Computed values

r²SCAN predicts that interstitial N at the coincidence interface of RuAl(110) with Ti-terminated TiN(111) (most stable interstitial site, one solute atom per 1.64 nm², matched at 13:21 surface cells, rotated by 11.3°, TiN strained by 1.7% and -1.2%) (remark: not checked against measurements; an idealized interface, with no sites tried inside the TiN) has a segregation energy from an interstitial site in bulk RuAl (negative if bound) of -2.30 eV.
r²SCAN predicts that interstitial O at the coincidence interface of RuAl(110) with Ta-terminated WC-type TaN(0001) (areal solute density 1/1.51 nm⁻², commensurate 6:10 surface cells, θ = 24.7°, ε(TaN) = 1.6%, -0.5%) (remark: not checked against measurements; an idealized interface, with no sites tried inside the TaN) has a segregation energy from an interstitial site in bulk RuAl (negative if bound) (most stable site) of -1.70 eV.
r²SCAN predicts that H dopant in an interstitial position at the Σ5 [001](210) symmetric tilt grain boundary in RuAl of CsCl type (1.19 nm² per solute atom) (remark: not checked against measurements) has a segregation energy from an interstitial site in bulk RuAl (negative if bound) (most stable site) of -0.41 eV.